First-principles data

* ZrTiSn2Se2 (P4mm, no. 99), at 1 GPa: N12 electronic DOS in a window of about ±0.2 eV centered on the Fermi energy 0.425 states/eV per atom
* BePb3S4 (P-43m, no. 215): GGA-PBEsol electronic DOS in a window of about ±0.2 eV centered on the Fermi energy 0.093 states/eV per atom
* HfZrIr2Co2In2 (P-4m2, no. 115), -0.8% equibiaxial strain in (001): HSE electronic DOS in a window of about ±0.2 eV centered on the Fermi energy 0.250 states/eV per atom, spin polarization P close to the Fermi level 86.61 %, maximum local spin moment 1.625 Bohr magnetons
* HfAg3 (P4/nmm, no. 129), lattice parameters set to TiAg3 values: GGA-PBEsol electronic DOS in a window of about ±0.2 eV centered on the Fermi energy 0.419 states/eV per atom
* CoPt2 (I4/mmm, no. 139), lattice parameters set to CoCu2 values: WC electronic DOS in a window of about ±0.2 eV centered on the Fermi energy 0.872 states/eV per atom, average Fermi velocity 4.905 10⁵ m/s, spin polarization P close to the Fermi level -9.17 %, maximum local spin moment 1.612 Bohr magnetons
* HfTiNbSn (P4mm, no. 99), -0.8% equibiaxial strain in (001): PBEsol+SOC electronic DOS in a window of about ±0.2 eV centered on the Fermi energy 0.712 states/eV per atom, average Fermi velocity 3.770 10⁵ m/s, strain-induced change in total energy 1.629 meV atom⁻¹, half-trace of the in-plane stress tensor (compression negative) -1.629 GPa
* AgNi2Sn4 (R-3m, no. 166): GGA-PBEsol (remark: doubtful) electronic DOS in a window of about ±0.2 eV centered on the Fermi energy 0.346 states/eV per atom
* Ta2Si (I4/mcm, no. 140), uniaxial [110] strain of +1.6%: rev-vdW-DF2 electronic DOS in a window of about ±0.2 eV centered on the Fermi energy 0.555 states/eV per atom
* PSO (I4/mmm, no. 139): rSCAN electronic DOS in a window of about ±0.2 eV centered on the Fermi energy 0.112 states/eV per atom
* AgAl (P6/mmm, no. 191), lattice parameters set to AgIn values: WC (remark: doubtful) electronic DOS in a window of about ±0.2 eV centered on the Fermi energy 0.395 states/eV per atom
* Rh2MnIn (P4/mmm, no. 123): AM05 electronic DOS in a window of about ±0.2 eV centered on the Fermi energy 0.713 states/eV per atom, average Fermi velocity 2.336 10⁵ m/s, spin polarization P close to the Fermi level 68.59 %, maximum local spin moment 3.658 Bohr magnetons
* LuMn2Si2 (I4/mmm, no. 139): r²SCAN electronic DOS in a window of about ±0.2 eV centered on the Fermi energy 0.529 states/eV per atom, spin polarization P close to the Fermi level -27.43 %, maximum local spin moment 2.450 Bohr magnetons
* MoCo3Si4 (R3, no. 146), -1.5% equibiaxial strain in (10-10): r²SCAN electronic DOS in a window of about ±0.2 eV centered on the Fermi energy 0.700 states/eV per atom, strain-induced change in total energy 6.767 meV atom⁻¹, half-trace of the in-plane stress tensor (compression negative) -6.092 GPa
* MnRu2Li (Fm-3m, no. 225): PBEsol+SOC (remark: not the ground state) electronic DOS in a window of about ±0.2 eV centered on the Fermi energy 1.159 states/eV per atom, maximum local spin moment 0.793 Bohr magnetons, magnitude of the largest atomic orbital magnetic moment 0.028 Bohr magnetons
* cubic Laves phase ZrMo2: AM05 electronic DOS in a window of about ±0.2 eV centered on the Fermi energy 0.557 states/eV per atom
* Hf4ZrBN4 (I4/m, no. 87): vdW-DF2 electronic DOS in a window of about ±0.2 eV centered on the Fermi energy 0.265 states/eV per atom
* PtCuF4 (C2/m, no. 12), lattice parameters set to PtAgF4 values: GGA-PBEsol (remark: doubtful) electronic DOS in a window of about ±0.2 eV centered on the Fermi energy 0.931 states/eV per atom
* W3Pb (Pm-3n), +1.5% biaxial strain in the (111) plane: r²SCAN+rVV10 electronic DOS in a window of about ±0.2 eV centered on the Fermi energy 0.567 states/eV per atom, strain-induced change in total energy 7.197 meV atom⁻¹, half-trace of the in-plane stress tensor (compression negative) 4.331 GPa
* CoIn8 (P-62m, no. 189): rSCAN electronic DOS in a window of about ±0.2 eV centered on the Fermi energy 0.432 states/eV per atom
* ζ′-Au5Sn, +1.5% equibiaxial strain in (0001): r²SCAN (remark: doubtful: the k-mesh, or the interpolation on it, may be too coarse) electronic DOS in a window of about ±0.2 eV centered on the Fermi energy 0.293 states/eV per atom, strain-induced change in total energy 3.310 meV atom⁻¹
* ScNiZnAl (F-43m): r²SCAN+rVV10 electronic DOS in a window of about ±0.2 eV centered on the Fermi energy 0.446 states/eV per atom, average Fermi velocity 4.453 10⁵ m/s
* Zr3Hf3GeSi2 (P-62m, no. 189): GAM electronic DOS in a window of about ±0.2 eV centered on the Fermi energy 0.437 states/eV per atom
* Pt2Cu3Au3 (Pm, no. 6), Pm configuration, 43% heteroatomic pairs: GGA-PBEsol electronic DOS in a window of about ±0.2 eV centered on the Fermi energy 0.405 states/eV per atom, E − E(P2/m order, 67% unlike pairs) 63.04 meV atom⁻¹
* MoRu4Ge3 (I4/mmm, no. 139): GGA-PBEsol electronic DOS in a window of about ±0.2 eV centered on the Fermi energy 0.823 states/eV per atom, maximum local spin moment 0.790 Bohr magnetons